Simulation summary

compound, space group, case, method, remark, surface energy [J/m²]
tetragonal TmS₂(111) surface, P4/nmm, -, r²SCAN+rVV10, -, 0.74
monoclinic Li₃CdGeP₃(001) surface, Cc, -, DFT-r2SCAN, may be polar, 0.70
rhombohedral Co₂AlRh₃Se₂S₆(101̄1) surface, R3̄m, -, r²SCAN+rVV10, -, 1.32
hexagonal LuGaO₃(213̄0) surface, P6₃cm, -, DFT-r2SCAN, -, 1.17
tetragonal TlSn₂Br₅(102) surface, I4/mcm, -, DFT-r2SCAN, -, 0.10
triclinic Ga₃OCl₄(100) surface, P1̄, -, r²SCAN+rVV10, -, 0.14
rhombohedral Ti₂Mo₂C₃(101̄7) surface, R3̄m, -, DFT-r2SCAN, -, 1.83
Ba2Sr3Ge2N6, C2/c, (010) surface, DFT-r2SCAN, -, 0.81
rhombohedral Zr₃Os₄Al(112̄0) surface, R3̄m, -, DFT-r2SCAN, -, 2.55
GeSb3O6, P21, (011) surface, r²SCAN+rVV10, -, 0.38
rhombohedral Sr₃(AsO₄)₂(011̄5) surface, R3̄m, -, DFT-r2SCAN, -, 0.75
cubic Sn₃As₃P(111) surface, I2₁3, -, r²SCAN+rVV10, may be polar, 0.75
CuHg2GaTe4, I-4, (103) surface, r²SCAN+rVV10, -, 0.44
WC-type TaAs(101̄1) surface, -, -, DFT-r2SCAN, -, 2.02
cubic Ta₃NbTc₄(211) surface, Im3̄m, -, DFT-r2SCAN, -, 3.34
HfGeS3, R3c, (0001) surface, r²SCAN+rVV10, may be polar, 0.44